Relaxed structures from a DFT study of Hf on Al's site next to interstitial H in Al2O3 (R-3c)

They can include metastable forms and reference structures, such as a clean host or a free molecule. Learned potentials proposed many of the starting structures, and made any amorphous part.

A periodic cell (Al75HHfO114, charge +2), relaxed in HSE06:
191
Lattice="4.7529 10.9763 -4.3267 7.1293 -9.6043 -4.3267 -11.8822 -1.372 -4.3267" pbc="T T T"
O -0.704 -1.485 -11.887
O 1.659 0.11 -11.891
O -0.929 1.358 -11.898
Al 0.01 -0.002 -11.052
Al 0.01 -2.744 -10.572
Al -2.369 1.37 -10.57
Al 2.356 1.388 -10.574
O -1.641 -2.861 -9.752
O -1.652 -5.376 -9.742
O -3.827 -4.131 -9.739
O 0.928 -4.116 -9.74
O 3.107 -2.853 -9.735
O -4.027 -1.252 -9.734
O 0.739 -1.262 -9.734
O -1.452 -0.009 -9.743
O 3.315 -0.011 -9.726
O -4.025 1.26 -9.742
O 0.728 1.254 -9.731
O 5.45 1.254 -9.685
O -1.65 2.859 -9.74
O 3.099 2.859 -9.729
O -3.83 4.123 -9.74
O 0.914 4.094 -9.739
O -1.637 5.392 -9.734
Al -4.763 -5.492 -8.915
Al 0.002 -5.478 -8.897
Al -2.374 -1.386 -8.914
Al 2.376 -1.381 -8.887
Al -4.746 2.747 -8.904
Al -0.006 2.734 -8.895
Al 4.737 2.774 -8.875
Al -2.334 6.942 -8.946
Al 7.121 -1.374 -8.664
Al -4.762 -8.246 -8.414
Al -2.373 -4.133 -8.416
Al 2.379 -4.122 -8.417
Al -4.748 0.005 -8.421
Al 0.012 -0.007 -8.42
Al 9.558 -0.009 -8.374
Al 4.723 0.056 -8.362
Al -2.381 4.134 -8.429
Al 2.371 4.123 -8.413
Al -4.748 8.231 -8.424
O -0.936 -9.587 -7.566
O -3.117 -8.346 -7.567
O -5.505 -6.771 -7.587
O -0.745 -6.73 -7.562
O -3.308 -5.51 -7.58
O 1.452 -5.487 -7.577
O -5.477 -4.246 -7.588
O -0.722 -4.231 -7.578
O 4.028 -4.234 -7.58
O -3.096 -2.666 -7.617
O 1.669 -2.634 -7.576
O -0.894 -1.391 -7.586
O 3.862 -1.372 -7.595
O -5.678 -1.349 -7.582
O -3.083 -0.102 -7.596
O 1.66 -0.113 -7.577
O -5.486 1.478 -7.555
O -0.716 1.475 -7.576
O 4.005 1.51 -7.554
O 8.76 1.456 -7.595
O 6.199 2.748 -7.569
O -3.297 2.754 -7.589
O 1.449 2.755 -7.562
O -5.481 4.007 -7.576
O -0.736 3.986 -7.576
O 4.019 4.018 -7.565
O 8.771 3.989 -7.568
O -7.851 5.602 -7.575
O -3.092 5.611 -7.573
O 1.649 5.614 -7.56
O -0.859 6.831 -7.571
O -5.664 6.861 -7.575
O -3.083 8.122 -7.571
O 6.409 -2.652 -7.544
O 8.59 -1.355 -7.545
O 6.375 -0.114 -7.543
Al -7.171 1.384 -6.751
Al -2.36 1.384 -6.759
Al 0.016 8.213 -6.818
Al -7.154 -6.871 -6.735
Al -2.384 -6.861 -6.724
Al 2.365 -6.836 -6.725
Al -4.779 -2.752 -6.71
Al 0.033 -2.768 -6.739
Al 4.737 -2.756 -6.719
Al 9.521 -2.746 -6.723
Al 2.365 1.378 -6.724
Al 7.124 1.388 -6.721
Al 0.007 5.404 -6.729
Al -4.757 5.491 -6.742
Al 4.776 5.484 -6.731
Al -2.467 9.628 -6.708
Al -4.781 -5.584 -6.324
Al -7.205 -1.411 -6.315
Al -2.282 -1.403 -6.323
Al -4.765 2.777 -6.276
Al -2.418 6.797 -6.265
Al 2.324 -9.535 -6.187
Al -0.01 -5.486 -6.245
Al 4.748 -5.498 -6.245
Al 2.378 -1.367 -6.248
Al 0.004 2.729 -6.25
Al -9.526 2.752 -6.246
Al 4.742 2.754 -6.237
Al 2.452 6.858 -6.239
Al 7.135 6.87 -6.249
Al 7.128 -1.375 -6.137
O -3.865 -1.622 -5.563
O -6.249 -2.714 -5.518
O 0.701 6.886 -5.499
O -1.516 8.275 -5.501
O 0.818 9.511 -5.487
O 3.098 -8.117 -5.39
O 0.915 -6.85 -5.397
O 5.665 -6.874 -5.408
O -1.659 -5.591 -5.399
O 3.104 -5.605 -5.409
O 7.84 -5.599 -5.417
O -4.025 -4.137 -5.427
O -8.775 -3.994 -5.413
O 0.741 -4.011 -5.413
O 5.473 -4.008 -5.416
O -1.43 -2.766 -5.409
O 3.298 -2.745 -5.421
O -8.81 -1.483 -5.416
O 0.733 -1.487 -5.416
O 5.473 -1.484 -5.396
O -6.559 0.109 -5.441
O -1.65 0.108 -5.409
O 3.099 0.12 -5.428
O -8.622 1.398 -5.401
O -3.79 1.439 -5.435
O 0.917 1.373 -5.406
O 5.671 1.381 -5.415
O -6.407 2.623 -5.403
O -1.629 2.638 -5.404
O 3.092 2.644 -5.405
O -4.023 4.237 -5.418
O 5.481 4.23 -5.402
O 0.727 4.257 -5.405
O -1.44 5.481 -5.4
O 3.3 5.491 -5.401
O 5.484 6.748 -5.41
O 3.111 8.356 -5.379
H -4.625 -4.007 -4.664
Hf -4.748 -0.184 -4.689
Al 4.749 -8.233 -4.556
Al 2.384 -4.119 -4.57
Al -9.518 0.002 -4.57
Al 0.006 -0.007 -4.571
Al 4.74 0.017 -4.585
Al -2.39 4.107 -4.566
Al 2.379 4.121 -4.56
Al 4.777 8.227 -4.557
Al -2.354 -4.098 -4.545
Al 2.37 -6.856 -4.077
Al 0.022 -2.749 -4.101
Al 4.747 -2.743 -4.081
Al -7.182 1.417 -4.073
Al -2.333 1.398 -4.079
Al 2.361 1.38 -4.092
Al -0.035 5.447 -4.054
Al 4.756 5.492 -4.087
O 1.65 -2.861 -3.25
O 3.984 -1.253 -3.289
O 4.001 1.268 -3.27
O 1.631 5.406 -3.272
O 1.656 -5.375 -3.242
O -0.91 -4.11 -3.237
O 3.832 -4.116 -3.248
O -3.075 -2.835 -3.189
O -0.704 -1.264 -3.249
O -3.263 0.011 -3.188
O 1.45 0.005 -3.25
O -5.534 1.274 -3.191
O -0.72 1.254 -3.234
O -3.114 2.848 -3.247
O 1.636 2.87 -3.249
O -0.935 4.096 -3.238
O 3.816 4.132 -3.246
O -5.528 -1.28 -3.111
Al 2.354 -1.379 -2.414
Al -2.293 -1.347 -2.389
Al -0.002 2.738 -2.393
Al 0.018 0.005 -1.919
O 0.914 -1.375 -1.083
O -1.663 -0.132 -1.068
O 0.719 1.483 -1.076

A periodic cell (Al75HHfO114), relaxed in HSE06:
191
Lattice="4.7529 10.9763 -4.3267 7.1293 -9.6043 -4.3267 -11.8822 -1.372 -4.3267" pbc="T T T"
O -0.729 -1.482 -11.899
O 1.641 0.112 -11.903
O -0.925 1.374 -11.897
Al -0.002 0.002 -11.061
Al 0.001 -2.738 -10.58
Al -2.379 1.369 -10.57
Al 2.373 1.372 -10.573
O -1.646 -5.367 -9.737
O -3.834 -4.118 -9.736
O 0.923 -4.108 -9.737
O -1.645 -2.854 -9.746
O 3.107 -2.842 -9.742
O -4.031 -1.265 -9.718
O 0.736 -1.261 -9.739
O 5.477 -1.267 -9.722
O -1.437 -0.004 -9.75
O 3.298 0.001 -9.733
O -4.019 1.258 -9.718
O 0.732 1.258 -9.734
O 5.481 1.255 -9.732
O -1.647 2.855 -9.736
O 3.106 2.854 -9.732
O -3.836 4.119 -9.746
O 0.922 4.099 -9.735
O -1.66 5.375 -9.737
Al -4.76 -5.486 -8.893
Al 0.005 -5.478 -8.895
Al -2.373 -1.369 -8.923
Al 2.381 -1.368 -8.895
Al 7.13 -1.37 -8.886
Al -4.758 2.746 -8.923
Al 0.001 2.737 -8.893
Al 4.754 2.741 -8.886
Al -2.389 6.86 -8.895
Al -4.761 -8.234 -8.41
Al -2.373 -4.125 -8.422
Al 2.384 -4.114 -8.419
Al 0.01 -0.007 -8.421
Al 4.76 -0.002 -8.403
Al 9.503 0.007 -8.403
Al -2.372 4.124 -8.422
Al 2.38 4.11 -8.41
Al -4.76 8.238 -8.419
Al -4.754 0 -8.27
O -0.944 -9.604 -7.554
O -3.115 -8.343 -7.566
O -5.489 -6.757 -7.568
O -0.748 -6.73 -7.563
O -3.303 -5.495 -7.577
O 1.457 -5.488 -7.577
O -5.492 -4.251 -7.575
O -0.722 -4.233 -7.577
O 4.029 -4.222 -7.576
O -3.092 -2.646 -7.593
O 1.662 -2.637 -7.576
O 6.404 -2.631 -7.571
O -5.727 -1.474 -7.617
O -0.883 -1.398 -7.579
O 3.833 -1.372 -7.572
O 8.584 -1.367 -7.57
O -2.99 -0.106 -7.617
O 1.653 -0.115 -7.575
O 6.404 -0.109 -7.56
O -0.703 1.486 -7.575
O 4.029 1.481 -7.57
O 8.774 1.484 -7.56
O -5.543 1.58 -7.617
O 1.466 2.742 -7.568
O 6.209 2.74 -7.56
O -3.293 2.761 -7.593
O -0.721 4.003 -7.577
O 4.024 4.001 -7.571
O 8.773 4.002 -7.57
O -5.479 4.051 -7.579
O -7.857 5.606 -7.576
O -3.104 5.607 -7.577
O 1.653 5.59 -7.566
O -0.928 6.834 -7.563
O -5.678 6.875 -7.576
O -3.106 8.122 -7.577
Al -7.141 -6.864 -6.734
Al -2.391 -6.86 -6.722
Al 2.373 -6.847 -6.715
Al -4.742 -2.798 -6.744
Al 0.029 -2.767 -6.735
Al 4.754 -2.744 -6.734
Al 9.507 -2.733 -6.734
Al -7.183 1.389 -6.744
Al -2.336 1.409 -6.744
Al 2.385 1.365 -6.734
Al 7.129 1.372 -6.676
Al -4.749 5.525 -6.735
Al 0.006 5.475 -6.722
Al 4.751 5.486 -6.734
Al -2.388 9.595 -6.715
H -4.753 0 -6.496
Al -4.764 -5.524 -6.251
Al -7.196 -1.42 -6.299
Al -2.303 -1.406 -6.299
Al 2.38 -1.377 -6.254
Al -9.532 2.771 -6.25
Al -4.762 2.825 -6.299
Al 0.035 2.752 -6.251
Al 7.123 6.858 -6.254
Al 2.376 -9.604 -6.235
Al -0.004 -5.493 -6.247
Al 4.754 -5.486 -6.247
Al 7.127 -1.369 -6.243
Al 4.756 2.744 -6.243
Al -2.371 6.859 -6.247
Al 2.377 6.857 -6.247
O 3.099 -8.119 -5.405
O 0.917 -6.854 -5.396
O 5.671 -6.862 -5.406
O -1.65 -5.607 -5.407
O 3.104 -5.602 -5.407
O 7.841 -5.593 -5.408
O -4.035 -4.08 -5.396
O -8.787 -4.007 -5.41
O 0.738 -4.015 -5.415
O 5.476 -4.008 -5.407
O -1.427 -2.77 -5.417
O 3.292 -2.752 -5.412
O -6.201 -2.737 -5.405
O -3.892 -1.701 -5.396
O -8.815 -1.496 -5.417
O 0.733 -1.49 -5.41
O 5.467 -1.498 -5.423
O -6.656 0.104 -5.396
O -1.66 0.115 -5.405
O 3.103 0.107 -5.419
O -8.646 1.418 -5.396
O 0.927 1.364 -5.411
O 5.672 1.379 -5.392
O -3.712 1.596 -5.396
O -6.4 2.622 -5.405
O 3.103 2.634 -5.409
O -1.579 2.662 -5.396
O 0.741 4.237 -5.408
O 5.474 4.246 -5.423
O -4.018 4.265 -5.417
O -1.45 5.491 -5.407
O 3.296 5.493 -5.407
O 0.727 6.751 -5.406
O 5.476 6.756 -5.412
O 3.102 8.344 -5.407
O 0.924 9.607 -5.405
Hf -4.753 0 -4.769
Al 4.749 -8.232 -4.56
Al -2.371 -4.131 -4.569
Al 2.376 -4.123 -4.568
Al -9.522 0.001 -4.569
Al 0.005 -0.01 -4.569
Al 4.753 -0.005 -4.596
Al -2.368 4.129 -4.569
Al 2.381 4.12 -4.567
Al 4.746 8.235 -4.568
Al 2.371 -6.866 -4.077
Al -4.738 -2.828 -4.061
Al -0.003 -2.753 -4.092
Al 4.741 -2.75 -4.094
Al -7.211 1.4 -4.062
Al -2.312 1.428 -4.061
Al 2.366 1.372 -4.096
Al 0.002 5.495 -4.083
Al 4.753 5.5 -4.094
O -0.729 -1.263 -3.25
O 3.983 -1.282 -3.252
O 1.448 -0.003 -3.25
O 4.007 1.256 -3.266
O 1.645 2.863 -3.25
O 1.647 -5.378 -3.246
O -0.919 -4.123 -3.249
O 3.826 -4.119 -3.249
O -3.094 -2.875 -3.228
O 1.637 -2.866 -3.249
O -5.478 -1.329 -3.208
O -3.24 0.036 -3.208
O -5.542 1.292 -3.208
O -0.703 1.268 -3.237
O -3.094 2.875 -3.228
O -0.916 4.124 -3.239
O 3.816 4.136 -3.248
O 1.645 5.387 -3.241
Al -2.364 -1.377 -2.389
Al 2.342 -1.386 -2.409
Al 0.007 2.756 -2.396
Al -0.003 0.005 -1.92
O 0.906 -1.376 -1.088
O -1.642 -0.112 -1.069
O 0.721 1.487 -1.08

A periodic cell (Al75HHfO114, charge -1, net moment 1 μB), relaxed in HSE06:
191
Lattice="4.7529 10.9763 -4.3267 7.1293 -9.6043 -4.3267 -11.8822 -1.372 -4.3267" pbc="T T T"
O -0.735 -1.482 -11.894
O 1.638 0.11 -11.917
O -0.946 1.378 -11.881
Al 0.003 0.004 -11.066
Al 2.376 1.372 -10.654
Al 0.01 -2.74 -10.574
Al -2.376 1.371 -10.572
O 3.296 0.003 -9.753
O 0.731 1.259 -9.752
O 3.1 2.853 -9.752
O -1.642 -5.351 -9.729
O -3.829 -4.105 -9.724
O 0.924 -4.114 -9.73
O 3.103 -2.856 -9.735
O -1.641 -2.846 -9.737
O -4.008 -1.26 -9.745
O 0.73 -1.26 -9.738
O 5.481 -1.259 -9.736
O -1.453 -0.003 -9.737
O -4.015 1.262 -9.731
O 5.477 1.263 -9.737
O -1.65 2.857 -9.735
O -3.831 4.108 -9.733
O 0.919 4.112 -9.735
O -1.651 5.374 -9.729
Al -4.758 -5.477 -8.878
Al 0.01 -5.487 -8.888
Al -2.37 -1.369 -8.894
Al 2.381 -1.363 -8.905
Al 7.121 -1.37 -8.893
Al -4.745 2.741 -8.888
Al 0.004 2.735 -8.903
Al 4.741 2.744 -8.903
Al -2.384 6.855 -8.891
Al -4.756 -8.232 -8.382
Al -2.369 -4.119 -8.412
Al 2.374 -4.108 -8.413
Al -4.745 -0.004 -8.408
Al 0.005 0.002 -8.421
Al 4.749 0.003 -8.422
Al 9.501 0.007 -8.413
Al -2.369 4.117 -8.412
Al 2.376 4.109 -8.42
Al -4.751 8.228 -8.393
O -0.916 -9.611 -7.587
O -3.102 -8.336 -7.587
O -5.49 -6.751 -7.552
O -0.712 -6.732 -7.554
O -3.293 -5.485 -7.565
O 1.46 -5.479 -7.567
O -5.478 -4.244 -7.567
O -0.722 -4.224 -7.572
O 4.012 -4.216 -7.565
O -3.083 -2.642 -7.568
O 1.647 -2.632 -7.575
O 6.401 -2.627 -7.572
O -5.584 -1.432 -7.587
O -0.918 -1.37 -7.574
O 3.836 -1.384 -7.595
O 8.58 -1.352 -7.569
O -3.098 -0.115 -7.574
O 1.656 -0.115 -7.586
O 6.398 -0.111 -7.576
O -5.432 1.507 -7.563
O -0.744 1.485 -7.598
O 4.025 1.489 -7.585
O 8.77 1.487 -7.573
O 1.451 2.74 -7.583
O 6.209 2.744 -7.575
O -3.28 2.753 -7.565
O -5.473 4.013 -7.573
O -0.726 4.005 -7.573
O 4.033 4.014 -7.595
O 8.765 4.006 -7.567
O -7.847 5.606 -7.567
O -3.102 5.591 -7.567
O 1.648 5.591 -7.572
O -5.672 6.856 -7.558
O -0.922 6.851 -7.572
O -3.098 8.095 -7.55
Al -7.137 -6.864 -6.725
Al -2.375 -6.866 -6.738
Al 2.369 -6.855 -6.726
Al -4.724 -2.774 -6.727
Al -0.002 -2.746 -6.729
Al 4.755 -2.735 -6.731
Al 9.515 -2.707 -6.728
Al -7.077 1.412 -6.702
Al -2.375 1.368 -6.734
Al 2.377 1.373 -6.729
Al 7.131 1.371 -6.73
Al -4.748 5.49 -6.727
Al -0.002 5.487 -6.728
Al 4.746 5.486 -6.731
Al -2.385 9.604 -6.74
Al -7.079 -1.377 -6.252
Al -2.382 -1.383 -6.254
Al 2.378 -1.381 -6.266
Al 7.139 -1.369 -6.252
Al -0.011 2.742 -6.263
Al 4.767 2.749 -6.263
Al 2.363 -9.595 -6.247
Al -4.756 -5.502 -6.244
Al -0.004 -5.488 -6.245
Al 4.722 -5.464 -6.245
Al -9.526 2.794 -6.233
Al -4.724 2.756 -6.247
Al 7.122 6.842 -6.247
Al -2.376 6.861 -6.248
Al 2.369 6.862 -6.25
O 3.174 0.07 -5.47
O 0.839 1.322 -5.485
O 3.122 2.7 -5.469
O 3.097 -8.116 -5.404
O 0.919 -6.86 -5.408
O 5.625 -6.829 -5.398
O -1.653 -5.601 -5.408
O 3.087 -5.593 -5.405
O 7.835 -5.578 -5.363
O -8.784 -4.048 -5.403
O -4.021 -4.018 -5.409
O 0.721 -4.012 -5.402
O 5.474 -3.998 -5.401
O -6.188 -2.761 -5.404
O -1.464 -2.758 -5.416
O 3.294 -2.746 -5.407
O -4.016 -1.492 -5.396
O 0.712 -1.509 -5.43
O 5.498 -1.498 -5.416
O -6.379 0.118 -5.376
O -1.677 0.105 -5.416
O -3.826 1.375 -5.402
O 5.706 1.368 -5.431
O -8.526 1.491 -5.351
O -1.653 2.637 -5.407
O -6.359 2.656 -5.403
O -4.016 4.238 -5.405
O 0.716 4.24 -5.42
O 5.489 4.229 -5.408
O -1.459 5.494 -5.403
O 3.299 5.502 -5.413
O 5.474 6.743 -5.404
O 0.72 6.755 -5.413
O 3.088 8.339 -5.396
O 0.903 9.605 -5.411
O -8.694 -1.605 -5.337
Al -9.507 -0.006 -4.778
Al 4.742 -8.223 -4.559
Al -2.38 -4.124 -4.565
Al 2.366 -4.113 -4.559
Al -4.746 -0.001 -4.557
Al -0.055 -0.046 -4.591
Al 4.81 -0.019 -4.572
Al -2.375 4.125 -4.56
Al 2.363 4.157 -4.577
Al 4.746 8.227 -4.558
Al 2.368 -6.861 -4.085
Al -4.764 -2.751 -4.087
Al 4.753 -2.755 -4.085
Al -0.013 -2.748 -4.076
Al -7.132 1.373 -4.065
Al -2.385 1.381 -4.085
Al 0.002 5.496 -4.078
Al 4.759 5.489 -4.086
Hf 2.36 1.353 -3.888
O -0.843 -1.309 -3.261
O 4.349 1.268 -3.25
O 1.658 5.469 -3.255
O 1.643 -5.387 -3.239
O -0.93 -4.121 -3.244
O 3.83 -4.126 -3.246
O -3.129 -2.876 -3.24
O 1.644 -2.887 -3.238
O -5.481 -1.265 -3.24
O 4.052 -1.275 -3.243
O 1.246 -0.261 -3.244
O -3.314 0.009 -3.24
O -5.482 1.268 -3.231
O -0.736 1.267 -3.248
O -3.116 2.863 -3.245
O 1.512 3.108 -3.202
O -0.957 4.145 -3.233
O 3.831 4.123 -3.247
Al -2.429 -1.389 -2.402
Al 2.389 -1.396 -2.384
Al -0.07 2.779 -2.353
H 2.395 1.331 -2.134
Al -0.054 -0.045 -1.916
O -1.685 -0.117 -1.076
O 0.909 -1.388 -1.047
O 0.587 1.48 -1.029

A periodic cell (Al75HHfO114, charge +2), relaxed in DD-r2SCAN (32.2% exact exchange):
191
Lattice="4.7188 10.8976 -4.2966 7.0782 -9.5354 -4.2966 -11.797 -1.3622 -4.2966" pbc="T T T"
O -0.701 -1.474 -11.805
O 1.645 0.108 -11.808
O -0.922 1.348 -11.816
Al 0.009 -0.002 -10.975
Al 0.01 -2.724 -10.499
Al -2.353 1.36 -10.497
Al 2.338 1.378 -10.501
O -1.639 -5.338 -9.674
O -3.801 -4.102 -9.671
O 0.92 -4.087 -9.672
O -1.629 -2.84 -9.685
O 3.085 -2.832 -9.667
O 0.734 -1.254 -9.666
O -3.997 -1.243 -9.665
O -1.443 -0.009 -9.675
O 3.29 -0.011 -9.658
O 0.722 1.246 -9.663
O -3.996 1.252 -9.674
O -1.638 2.838 -9.673
O 3.077 2.838 -9.662
O -3.804 4.094 -9.672
O 0.906 4.065 -9.671
O -1.624 5.354 -9.665
O 5.412 1.245 -9.618
Al -4.729 -5.453 -8.851
Al -2.357 -1.377 -8.851
Al -2.317 6.892 -8.88
Al 0.002 -5.439 -8.834
Al 2.358 -1.371 -8.825
Al -4.712 2.727 -8.841
Al -0.006 2.714 -8.832
Al 4.703 2.753 -8.812
Al 7.069 -1.364 -8.603
Al -4.728 -8.186 -8.357
Al -2.356 -4.104 -8.359
Al 2.361 -4.092 -8.359
Al -4.714 0.005 -8.363
Al 0.011 -0.007 -8.362
Al -2.364 4.105 -8.371
Al 2.353 4.093 -8.355
Al -4.714 8.172 -8.365
Al 9.487 -0.008 -8.318
Al 4.689 0.053 -8.306
O -3.073 -2.648 -7.565
O -0.93 -9.518 -7.513
O -3.096 -8.285 -7.514
O -5.466 -6.722 -7.534
O -0.741 -6.682 -7.509
O -3.284 -5.47 -7.528
O 1.442 -5.447 -7.525
O -5.439 -4.214 -7.534
O -0.717 -4.2 -7.525
O 3.998 -4.203 -7.527
O 1.656 -2.615 -7.523
O 6.363 -2.634 -7.491
O -0.886 -1.381 -7.533
O 3.834 -1.363 -7.541
O -5.635 -1.338 -7.525
O 8.528 -1.345 -7.493
O -3.062 -0.102 -7.54
O 1.647 -0.112 -7.524
O 6.33 -0.113 -7.49
O 8.696 1.445 -7.542
O -5.447 1.466 -7.501
O -0.712 1.464 -7.523
O 3.977 1.497 -7.502
O -3.273 2.735 -7.536
O 1.439 2.735 -7.51
O 6.155 2.728 -7.516
O -5.442 3.979 -7.523
O -0.732 3.958 -7.523
O 3.99 3.989 -7.513
O 8.708 3.962 -7.515
O -7.796 5.561 -7.523
O -3.071 5.57 -7.519
O 1.635 5.574 -7.507
O -5.623 6.812 -7.522
O -0.857 6.783 -7.514
O -3.063 8.065 -7.516
Al 0.015 8.153 -6.768
Al -7.103 -6.822 -6.688
Al -2.368 -6.812 -6.676
Al 2.348 -6.788 -6.677
Al -4.742 -2.733 -6.663
Al 0.033 -2.748 -6.691
Al 4.703 -2.736 -6.671
Al 9.453 -2.726 -6.675
Al -7.121 1.375 -6.703
Al -2.344 1.375 -6.71
Al 2.348 1.368 -6.677
Al 7.072 1.378 -6.673
Al 0.005 5.364 -6.682
Al 4.741 5.445 -6.683
Al -4.724 5.452 -6.694
Al -2.451 9.56 -6.66
Al -4.748 -5.544 -6.28
Al -7.154 -1.4 -6.27
Al -2.263 -1.394 -6.28
Al 4.714 -5.458 -6.202
Al -0.01 -5.447 -6.202
Al 2.361 -1.357 -6.206
Al -9.459 2.733 -6.204
Al 0.005 2.71 -6.207
Al 4.708 2.734 -6.195
Al -4.731 2.758 -6.232
Al -2.402 6.749 -6.221
Al 2.433 6.806 -6.197
Al 7.084 6.821 -6.206
Al 2.309 -9.466 -6.145
Al 7.076 -1.365 -6.096
O -6.202 -2.692 -5.475
O -3.831 -1.617 -5.521
O 0.694 6.837 -5.46
O -1.506 8.217 -5.459
O 3.076 -8.059 -5.352
O 0.907 -6.802 -5.36
O 5.624 -6.824 -5.371
O -1.647 -5.55 -5.361
O 3.082 -5.564 -5.371
O 7.784 -5.558 -5.38
O -3.994 -4.109 -5.391
O -8.711 -3.966 -5.374
O 0.736 -3.983 -5.375
O 5.434 -3.979 -5.378
O -1.418 -2.746 -5.372
O 3.274 -2.725 -5.382
O -8.748 -1.472 -5.378
O 0.728 -1.476 -5.378
O 5.434 -1.472 -5.358
O -6.519 0.109 -5.404
O -1.638 0.107 -5.371
O 3.078 0.118 -5.39
O -8.563 1.389 -5.363
O -3.762 1.431 -5.396
O 0.91 1.363 -5.369
O 5.63 1.371 -5.377
O -6.361 2.605 -5.365
O -1.616 2.62 -5.366
O 3.07 2.626 -5.367
O -3.994 4.206 -5.38
O 0.722 4.226 -5.369
O 5.442 4.198 -5.364
O -1.431 5.442 -5.362
O 3.275 5.451 -5.364
O 5.445 6.701 -5.372
O 0.812 9.442 -5.447
O 3.088 8.294 -5.343
Hf -4.717 -0.187 -4.659
H -4.587 -3.972 -4.636
Al 4.706 0.017 -4.551
Al 4.715 -8.174 -4.523
Al -2.337 -4.067 -4.513
Al 2.368 -4.09 -4.537
Al -9.451 0.003 -4.537
Al 0.006 -0.008 -4.538
Al -2.373 4.078 -4.533
Al 2.362 4.091 -4.528
Al 4.742 8.168 -4.524
Al 0.022 -2.73 -4.073
Al 4.713 -2.723 -4.052
Al -2.317 1.388 -4.051
Al 2.343 1.37 -4.065
Al 4.721 5.453 -4.059
Al 2.353 -6.807 -4.049
Al -7.132 1.407 -4.047
Al -0.034 5.409 -4.028
O 3.957 -1.244 -3.263
O 1.644 -5.337 -3.219
O -0.904 -4.081 -3.214
O 3.805 -4.087 -3.225
O -3.055 -2.815 -3.168
O 1.638 -2.84 -3.227
O -0.699 -1.256 -3.227
O -3.239 0.01 -3.166
O 1.44 0.004 -3.227
O -0.716 1.245 -3.211
O -5.495 1.265 -3.17
O 3.971 1.259 -3.248
O -3.092 2.827 -3.224
O 1.623 2.849 -3.227
O -0.927 4.067 -3.215
O 3.789 4.102 -3.224
O 1.619 5.368 -3.248
O -5.49 -1.273 -3.087
Al 2.337 -1.369 -2.395
Al -2.277 -1.339 -2.373
Al -0.002 2.719 -2.376
Al 0.018 0.005 -1.906
O 0.906 -1.366 -1.076
O -1.651 -0.131 -1.062
O 0.713 1.472 -1.068
